Computed values

r2SCAN run on low-density non-crystalline InGaZnO4 (mass density 5.24 g/cm³), O atom (neighbours Ga at 1.98 Å (which has 5 O), In at 2.19 Å (4 O), In at 2.21 Å (5 O), In at 2.23 Å (5 O); 2.47 Å from the defect) at an O vacancy holding two H (charge 0; as two H on metals; the missing O was bonded to 2 In and 1 Ga; nearest metals Ga at 1.8 Å, In at 2.3 Å, In at 2.4 Å, Ga at 3.2 Å and Ga at 3.4 Å) (remark: not checked against measurements; a learned potential made the glass; with the core hole its sign may differ) finished: O 1s BE shift (initial state only) vs. mean O BE of the defect-free film = 0.64 eV, initial-state chemical shift of the O 1s XPS binding energy from the same atom's defect-free value = 0.52 eV
r²SCAN with HSE06 band edges run on Al7BN8 (Cm, monoclinic), indium at the boron position (In_B), an ordered alloy (remark: a charge may not be stable; the carriers may be the host's own) finished: lowest thermodynamically stable charge state = -2 e
ωB97X-D3(BJ) run on entrance-channel complex of the gas-phase MoO2Br2 + Si(OH)(NH2)3 → MoO(OSi(NH2)3)(OH)Br2 reaction, singlet; second reactant: a molecular model of a silanol on nitride; surface modeled: silicon nitride finished: entropy with respect to the infinitely separated reactants (298 K, 1 bar) = -192.6 J/(mol K), bond length d_Mo–N of the additional bond between the two reacting species = 2.26 angstrom, Mayer bond order (MBO) of the additional Mo–N bond linking the reactants = 0.51, Hirshfeld group charge Q of the atoms originating from the first reactant = -0.22 e
r²SCAN-D4//ωB97X-D3(BJ) run on the gas-phase dissociative ionization e⁻ + TaO(OH)3 → TaO(OH)2 + OH⁺ + 2 e⁻ (remark: not checked against measurements) finished: 0 K thermochemical limit for the reaction = 18.44 eV